crystal & symmetry & case & theory & remark & result \\
\hline
reaction Mo((CH3)3CN)2(N(CH3)2)2* → Mo((CH3)3CN)2(CH3NCH2)(N(CH3)2)* + H* on Mo(110) precovered with 3.4 C2H5 per nm² & - & A = 1.75 nm² & optB88-vdW//rev-vdW-DF2 & the same calculation in rev-vdW-DF2 missed its lab check on clean surfaces' barriers; the layer rearranges into a higher form than its reference, and a lower one may exist & activation barrier from the adsorbed reactant 0.56 eV; energy of the transition state relative to the gas-phase reactant -2.02 eV; energy of the transition state less that on the clean surface, both relative to the gas 2.17 eV \\
Mg/Ta co-substituted wurtzite AlN with cation-site fractions of 25% Mg and 12.5% Ta & - & (0001) film, 0% biaxial strain, one Al₃₀Mg₁₂Ta₆N₄₈ SQS, single-domain & LDA & not checked against measurements & elastic constant C11 301 GPa; elastic constant C12 135 GPa; elastic constant C13 118 GPa; elastic constant C33 216 GPa; elastic constant C44 90 GPa \\
Lu3Ir & Pnma & r2SCAN structure, axes c < a < b & PBEsol + Boltzmann transport with a constant relaxation time & the same calculation in r2SCAN missed its lab check on Hall coefficients for a constant mean free path; the mean Hall coefficient's sign depends on the scattering that is assumed & ordinary weak-field Hall coefficient at 295 K (negative if electron-like) (field along a) -1.29 ×10⁻¹⁰ m³/C; ordinary weak-field Hall coefficient at 295 K (negative if electron-like) (field along b) 3.63 ×10⁻¹⁰ m³/C; ordinary weak-field Hall coefficient at 295 K (negative if electron-like) (field along c) 6.87 ×10⁻¹⁰ m³/C; ordinary weak-field Hall coefficient at 295 K (negative if electron-like) (averaged over directions) 3.07 ×10⁻¹⁰ m³/C \\
V_O + 1H defect complex in a-InGaZnO₄ (270 K/ps quench) & - & mean value over the sites & r2SCAN + transition-state theory & a learned potential made the glass; not checked against measurements; in r2SCAN it would probably ionise first at some sites & log10 of the lowest-barrier hop's rate per second (charge +1, from H on metal to a hydroxyl, at 100 °C) -2.3; log10 of the lowest-barrier hop's rate per second (charge +1, from H on metal to a hydroxyl, at 250 °C) 2.1; log10 of the lowest-barrier hop's rate per second (charge +1, from H on metal to a hydroxyl, at 400 °C) 4.7 \\
2H-WS₂ (P63/mmc) with a substitutional Br_S density of 5.7×10²⁰ cm⁻³ (1.56% of the S sublattice) & - & bulk layered host at its undoped r2SCAN+rVV10 lattice constants, regularly spaced neutral dopants, without spin-orbit effects & r2SCAN on r2SCAN+rVV10 geometries & not checked against measurements & dopant scattering potential for electrons (rms matrix element times cell volume, between states 1.14 Å⁻¹ apart and 0.01 eV from the band edge) 56 eV Å³ \\
Ru(C2H5)(CO) adsorbed on Ru(10-11) & - & - & optB88-vdW//rev-vdW-DF2 & the same calculation in rev-vdW-DF2 missed its lab check & formation energy (against Ru(s), CH4(g), H2O(g) and H2(g)) 2.12 eV \\
bare W(110) surface & - & reaction HfCp2Me2 → Hf(C5H5)2Me* + Me* (HfCp2Me2 = bis(cyclopentadienyl)dimethylhafnium) at a full inhibitor layer of ethanol (bound by EtOH → C2H5O* + ½ H2; 6.7 per nm²), less one molecule per cell,, 1.48 nm² periodic slab, gas held at 10 Pa & transition-state theory on rev-vdW-DF2//r2SCAN+rVV10 & not checked against measurements; an unconfirmed saddle; the reference layer relaxed to a lower form; with estimated vibrations & Arrhenius activation energy of the reaction from the adsorbed state (250 °C) 2.18 eV; log10 of the rate constant of the reaction from the adsorbed state in s⁻¹ (250 °C) -11.0; log10 of the forward rate per site in s⁻¹, ignoring the reverse reaction (250 °C) -20.4 \\
P on the Si site at the coincidence interface between tetragonal MoSi₂(110) and Ti-terminated TiN(111) & - & A = 0.71 nm² per solute, coincidence lattice of 4:9 surface meshes, azimuthal rotation 0.1°, TiN strained by 0.9% and 0.6% & r2SCAN & not checked against measurements; an idealized interface, with no sites tried inside the TiN & segregation energy from a substitutional site in bulk MoSi2 (negative if bound) (most stable site) -0.65 eV \\
H-free a-SiO_xC_y with 9 at.% C (cell composition Si₄₂C₁₀O₆₄) & - & reaction Si-O + HF → Si-F + H-O of one molecule with one Si-O bond, one site selected for low final-state energy, d(Si–O) = 1.68 Å, ∠Si–O–Si = 125°, attacked Si with 3 O and 1 C neighbors, leaving O with 2 Si & rev-vdW-DF2 on r2SCAN+rVV10 geometries & the same calculation in r2SCAN+rVV10 missed its lab check on reaction energies; the glass is a bond-switching model & reaction energy (from the free gas and the empty glass, negative if favourable) -1.45 eV \\
α-cristobalite SiO₂(101) terminated by 4.9 non-geminal single silanol groups per nm² & - & reaction O-H* + SiMe3Cl + H2O → O-SiMe3* + HCl + H2O (first ligand exchange), surface supercell of 1.63 nm² & transition-state theory on rev-vdW-DF2//r2SCAN+rVV10 & r2SCAN+rVV10 missed its lab check on barriers & log10 of the rate constant of crossing the barrier in s⁻¹ (from the adsorbed state, 100 °C) -4.6; log10 of the rate constant of crossing the barrier in s⁻¹ (from the adsorbed state, 200 °C) -1.4; log10 of the rate constant of crossing the barrier in s⁻¹ (from the adsorbed state, 300 °C) 0.8; log10 of the rate constant of crossing the barrier in s⁻¹ (from the adsorbed state, 400 °C) 2.3 \\
diffusion of the Ru vacancy along the Σ3 (112)[1-10] symmetric tilt grain boundary in CsCl-type RuAl & - & - & PBEsol & not checked against measurements & migration barrier (along [1-10]) 1.92 eV; migration barrier (along [11-1]) 2.55 eV; migration barrier in the easiest direction minus the bulk's -0.27 eV; migration barrier in the easiest direction minus the bulk's, plus the segregation energy -0.46 eV \\
the aqueous cleavage of the Si-N bond of Si(NH2)2F-NHSiH3 (a cluster model of silicon nitride) by water & - & 1 further explicit water, in pure water, associative path & PBE0-D3(BJ)/SMD//B3LYP-D4 & this method missed its lab check; the change with temperature is unreliable; ωB97M-V's Si-N barriers are far below those from measured etch rates & log10 of the Eyring rate per bond in s⁻¹ (80 °C, in pure water) 2.0; log10 of the Eyring rate per bond in s⁻¹ (160 °C, in pure water) 2.5 \\
reaction CuH* + H* → Cu* + H2* on Al-terminated θ-CuAl2(001) & - & - & r2SCAN+rVV10//rev-vdW-DF2 & the same calculation in rev-vdW-DF2 missed its lab check; the saddle is only one stage's, and another may be higher; a lower minimum lies just before the saddle; DFT didn't follow the whole path & activation barrier from the separately adsorbed reactants 0.52 eV \\
amorphous In-Ga-Zn oxide (In:Ga:Zn = 2:1:2) & - & O atom (bonded to 2 In, 1 Ga and 1 Zn; to 1 In, 1 Ga and 1 Zn without the defect; 3.25 Å from the defect) at interstitial H (charge +1; as a hydroxyl; nearest metals Ga at 2.3 Å, Ga at 2.3 Å, Zn at 2.7 Å, In at 2.8 Å and Zn at 3.0 Å) & HSE06 on r2SCAN geometries & such values missed their lab check; a learned potential made the glass & quadrupole coupling C_Q of ¹⁷O 3.07 MHz \\
Nb_Al substitution in the Mo(110)/amorphous Al₂O₃/Mo(110) sandwich containing 6.2 extra O per nm² & - & 2.1 Å off the electrode's outermost plane at interface 1, site: 5 O, 8.9×10¹³ per cm² & LAK & one site in one model & number of Bader electrons that the electrode gains from the defect 0.25; Bader charge of the Nb atom 2.07 e \\
Al(N(CH₃)₂)2(Me-amd)* → Al(N(CH₃)₂)2* + Me-amd* on the Al/Co-terminated CoAl(110) surface & - & Me-amd: N,N'-dimethylacetamidinate & optB88-vdW//rev-vdW-DF2 & this method puts whole depositions too far uphill & reaction energy (each species adsorbed separately) -0.45 eV \\
bare Rh(111) & - & O atom (in CO; bonded to C; one of 2 alike) of reacted Mo(CO)6 (split into C4MoO4 (on Rh) and 2 × CO (on Rh)), coverage 1.01 per nm² & r2SCAN ΔSCF on r2SCAN+rVV10 geometries & not checked against measurements; other products may be lower & core-level O 1s binding-energy shift (relative to O bonded to C in gaseous hexacarbonylmolybdenum, after adding the adsorbate-free surface's work function) -4.38 eV; initial-state part of the O 1s shift (relative to O bonded to C in gaseous hexacarbonylmolybdenum, after adding the adsorbate-free surface's work function) -1.42 eV; final-state (screening) part of the O 1s shift (relative to O bonded to C in gaseous hexacarbonylmolybdenum, after adding the adsorbate-free surface's work function) -2.96 eV \\
unpassivated TiN(100) surface & - & etch step *Ti + *NH2 + HCl(g) → *Ti-Cl + NH3(g) (HCl turning NH2 into NH3; once the site has reacted with 2 HCl), cell area 1.16 nm² & r2SCAN+rVV10 & not checked against measurements & reaction energy (from the separated reactants to the separated products) -1.09 eV; reaction energy (from the separated reactants to the separated products, at the best site found) -1.38 eV; reaction energy (from the separated reactants to the adsorbed products, before desorption) -2.57 eV \\
CaPtSi & P213 & r2SCAN structure & r2SCAN+SOC + Boltzmann transport with a constant mean free path & the same calculation in r2SCAN missed its lab check & apparent carrier density from the size of the mean Hall coefficient at 295 K 0.703 ×10²² cm⁻³; Hall mobility at 295 K per nm of mean free path 2.29 cm²/(V s) \\
an extra Cu atom in amorphous As2Se3 & - & charge +1, Fermi level at mid-gap, mean over cells' lowest sites & DD-PBE0 on r2SCAN geometries & not checked against measurements; a learned potential made the glass; the guest binds to a flaw of the glass in some cells & solution energy (against a free Cu atom) -3.35 eV \\
the gas-phase reaction BCl2(OEt) → BCl2 + OEt & - & - & PBE0-D3(BJ) & - & B-O distance to the leaving ligand in the reactant 1.330 Å; total Wiberg-Mayer bond order to the leaving ligand 1.21; relaxed force constant of the bond that breaks 694 N/m; Bader charge on the leaving ligand in the reactant -0.76 e; electronic dissociation energy to unrelaxed fragments 577 kJ/mol \\
4H-silicon carbide & P6₃mc & Va_C-As_Si, on a hexagonal Si lattice site and a quasi-cubic C lattice site, total spin moment 1 μB in the 0 charge state and 0 μB in the -1 charge state & DD-r2SCAN & such values missed their lab check & emission width at 0 K (hole capture at charge -1) 0.35 eV \\
pristine Cu(111) & - & C atom (in C5H5Ru; bonded to H, 2 C and Ru; one of 5 alike) of the adsorbed product of the step RuCp2 → Ru(C5H5)* + C5H5*, adsorbate coverage of 1.14 per nm² & PBEsol ΔSCF on r2SCAN+rVV10 geometries & its lab check passed, but had no case like this; the product may have lower forms & core-level C 1s binding energy (from the Fermi level, calibrated to one measured line) 284.60 eV \\
cubic indium(III) oxide & - & Va_In defect, charge 0, spin 1/2, on the In site with 6 O at a mean 2.19 Å, about C2 symmetry, nucleus: In with 5 O at 2.09 to 2.19 Å, 2.51 Å from the atom with the most spin, mean of 2 alike & r2SCAN on HSE06 geometries & - & quadrupole coupling eQVzz/h of ¹¹⁵In 278 MHz; net spin on the atom (in its Voronoi cell) -0.001 electrons \\